{"compound": "2H-AlN", "system": "complex of a Li-on-Al substitution and a Sc-on-Al substitution, charge -1, spin 1/2, about Cs symmetry, nucleus: Al with 4 N at 1.88 to 1.91 Å, 2.92 Å from the atom with the most spin", "method": "PBEsol on HSE06 geometries", "²⁷Al quadrupolar coupling constant [MHz]": 2.03, "Voronoi spin population of the atom [electrons]": 0.000}